Calculated properties

Compound, Symmetry, Case, Theory, Remark, Result
Y3Ru, Pnma, "r2SCAN structure, axes c < a < b", GGA-PBEsol, -, "ρλ along the a axis at constant λ 41.9 ×10⁻¹⁶ Ω m²; ρ₀λ product along b (constant mean free path approximation) 31.7 ×10⁻¹⁶ Ω m²; resistivity–mean free path product for transport along c, constant-λ approximation 33.8 ×10⁻¹⁶ Ω m²; product of bulk resistivity and electron mean free path ρ_0λ (constant λ, conductivity averaged over directions) 35.3 ×10⁻¹⁶ Ω m²"
a-SiO2 with OH coverage of 4.1 nm⁻², -, "surface O atom (bonded to Si, and to W of the adsorbate; 0.4 Å below the adsorbate-free surface's top heavy atom; one of 2 alike) beside the adsorbed product of the step O-H* + O-WF5* → (O)2WF4* + HF (earlier: WF6 binds at O-H and loses F as HF), 0.69 nm⁻² coverage", PBEsol ΔSCF on r2SCAN+rVV10 geometries, "its lab check passed, but had no case like this; one small patch, and a learned potential made the glass; the surface is metastable, as it has a lower form; the product may have lower forms", O 1s XPS binding energy referred to the vacuum level of the surface before adsorption and calibrated to a single measured peak 538.10 eV; binding energy offset of the oxygen 1s photoemission peak from the substrate's own peak -0.06 eV
the gas-phase dissociative ionization e⁻ + BMeI → BMe⁺ + I + 2 e⁻, -, -, ωB97M-V//ωB97X-D3(BJ), not checked against measurements, thermochemical onset at 0 K 11.06 eV
cubic diamond (C), -, K_i, HSE06, the carriers may be the host's own; a lower state may be missing; not converged with the cell's size; the host's gap may be too narrow; this method missed its lab check, (+/0) donor level above the valence band 2.70 eV; donor ionization energy (+/0) 2.60 eV
an extra Mg atom in amorphous Si2N2O, -, mean over cells' lowest sites, HSE06 on r2SCAN geometries, not checked against measurements; a learned potential made the glass; the guest binds to a flaw of the glass in some cells, (2+/0) transition level above the valence band 2.05 eV
Si-terminated NiSi2(111) with an adlayer of CH2CHCH2, -, supercell area of 1.15 nm², RPBE//rev-vdW-DF2, not checked against measurements, "E_f per adsorbate at 0.9 nm⁻² (average, referenced to CH4(g) and H2(g)) 3.17 eV; E_f per adsorbate at 1.7 nm⁻² (average, referenced to CH4(g) and H2(g)) 3.35 eV; E_f per adsorbate at 7.8 nm⁻² (average, referenced to CH4(g) and H2(g)) 4.03 eV"
zinc-blende GaAs, F-43m, "vacancy of As, net spin 1 μB at charge 0 and 0 μB at charge -1", HSE06, "one charge is never the lowest (negative U); one vibration describes it poorly; from an extrapolated curve; such barriers missed their lab check, and real ones can be far lower", classical hole capture barrier at charge -1 from the configuration coordinate diagram 0.20 eV
bare Ru(0001), -, "reaction HfCp(NMe2)3 → C11H22HfN3* + H* (by C-H scission; HfCp(NMe2)3 = (cyclopentadienyl)tris(dimethylamido)hafnium) at a full inhibitor layer of methanesulfonic acid (bound by MeSO3H → CH3SO3* + ½ H2; 5.7 per nm²), 1.57 nm² cell, gas at 10 Pa", transition-state theory on optB88-vdW//r2SCAN+rVV10, "not checked against measurements; a higher saddle may lie on the way; an inhibitor lifts off the surface, over an unknown barrier; includes a rearrangement of the surface; the inhibitors move aside, over an unknown barrier; with estimated vibrations", "Arrhenius E_a of the reaction from the adsorbed state at 250 °C 0.86 eV; log10 of the first-order rate constant for reaction of the adsorbed species, in s⁻¹, at 250 °C 0.1; log10 γ (γ = reaction probability per collision) at 250 °C -11.3"
reaction Ti(N(CH3)2)3(Cp)* → Ti(N(CH3)2)2(Cp)* + N(CH3)2* on Si-terminated C54-TiSi2(111), -, -, harmonic transition-state theory on r2SCAN+rVV10//rev-vdW-DF2, the same calculation in rev-vdW-DF2 missed its lab check on barriers, lg(k_fwd/s⁻¹) at 200 °C 4.4; lg(k_fwd/s⁻¹) at 300 °C 5.9; lg(k_fwd/s⁻¹) at 400 °C 6.9; base-10 logarithm of the per-site reverse rate constant in s⁻¹ at 300 °C and unit coverages -0.9; log10 of the reactive sticking coefficient at 300 °C -3.4
gaseous YOF, -, name: fluorooxoyttrium, ωB97M-V//ωB97X-D3(BJ), -, E(cation//cation) − E(cation//neutral) -0.57 eV; energy change of the anion on relaxation from the neutral geometry -0.06 eV
Si, Fd-3m, "perfect dislocation of pure screw character, 1/2⟨110⟩ dislocation, line along ⟨110⟩, most stable core structure found, dipole array with a core–core distance of 19 Å", HSE06 on r2SCAN geometries, "not checked against measurements; a split core, whose energy depends on the cell; the lowest core is split in two, so its energy depends on the cell", dislocation line energy (core + elastic) 0.846 eV/Å
4H-SiC, P63mc, "interstitial H next to interstitial O, in its lowest form at each charge", HSE06, not checked against measurements, (+/-) transition level above the valence band 2.42 eV; pressure coefficient of the (+1/-1) transition level relative to the valence band maximum 4 meV/GPa; d[E_C − ε(+1/-1)]/dP -2 meV/GPa